First-principles data

1. Au1 Ga2 Sc1 (space group Cmcm, #63): r²SCAN formation energy -0.6 eV/atom
2. Al4 Ga1 Mo1 (space group Cmc2_1, #36): r²SCAN formation energy -0.1 eV/atom
3. Cs2 N2 Tb6 Te7 (space group C2/m, #12): r2SCAN+rVV10 formation energy -1.8 eV/atom
4. Ca2(BO3)(OH)·H2O (space group P1, #1): r²SCAN formation energy -2.3 eV/atom
5. Ca2 O6 V1 W1 (space group C2/m, #12): r2SCAN+U formation energy -2.8 eV/atom
6. TlNpO4 (space group C2/c): r²SCAN formation energy -2.3 eV/atom
7. Ga1 O6 Sb1 Ti1 (space group P4_2nm, #102): r²SCAN formation energy -2.3 eV/atom
8. Cu3Cr2O8 (space group P-1): r2SCAN+U formation energy -1.3 eV/atom
9. Au3 Ca7 (space group P6_3mc, #186): r²SCAN formation energy -0.6 eV/atom
10. Br6 Cu2 Na1 Rb2 (space group C2/m, #12): r2SCAN+rVV10 formation energy -1.2 eV/atom
11. Ca1 Ce1 F6 Na1 (space group P3, #143): r2SCAN+U formation energy -4.1 eV/atom
12. Ba2RhInN (space group P4/mmm): r2SCAN+rVV10 formation energy -0.5 eV/atom
13. Bi1 Pd2 (space group Cmcm, #63): r²SCAN formation energy -0.2 eV/atom
14. C1 La6 S2 Se3 (space group C2/m, #12): r2SCAN+rVV10 formation energy -2.0 eV/atom
15. K2 Np2 S6 Ti1 (space group C2/m, #12): r2SCAN+rVV10 formation energy -1.8 eV/atom
16. Nb11Ru (space group Immm): r²SCAN formation energy -0.1 eV/atom
17. Ag1 Pd1 Sn2 Sr1 (space group I-4m2, #119): r²SCAN formation energy -0.5 eV/atom
18. Br2 Gd1 O2 Tb1 (space group P4mm, #99): r2SCAN+rVV10 formation energy -3.3 eV/atom
19. La6 S3 Se2 Si1 (space group C2/m, #12): r2SCAN+rVV10 formation energy -2.1 eV/atom
20. As4 Hf1 Ni2 Pd2 Ti2 (space group Pm, #6): r²SCAN formation energy -0.8 eV/atom
21. Ti2Fe (space group Cmcm): r²SCAN formation energy -0.1 eV/atom
22. Ca2 Na3 Se6 U1 (space group C2/m, #12): r2SCAN+rVV10 formation energy -1.7 eV/atom
23. Pa2 S5 (space group C2/c, #15): r²SCAN formation energy -1.8 eV/atom
24. Ag4 Ba1 Mg2 Zn1 (space group R-3m, #166): r²SCAN formation energy -0.1 eV/atom
25. C16H6O10Ti2 (space group I4_122, #98): r2SCAN+rVV10 formation energy -0.9 eV/atom
26. Al3 Ir2 Ni1 Sc3 (space group P-62m, #189): r²SCAN formation energy -0.9 eV/atom
27. Ca3 Pd1 Sb3 (space group C2/m, #12): r2SCAN+rVV10 formation energy -1.0 eV/atom
28. La1 Pt1 Sb1 (space group F-43m, #216): r2SCAN+rVV10 formation energy -1.3 eV/atom
29. NbTe2 (space group P-6m2): r2SCAN+rVV10 formation energy -0.5 eV/atom
30. Co2 Ir1 Rh1 Se8 (space group P2/m, #10): r²SCAN formation energy -0.4 eV/atom
31. Ge1 Ir1 Sr1 (space group P6_3/mmc, #194): r²SCAN formation energy -0.6 eV/atom
32. Ga1 Mo2 Ru3 (space group P4/mmm, #123): r²SCAN formation energy -0.1 eV/atom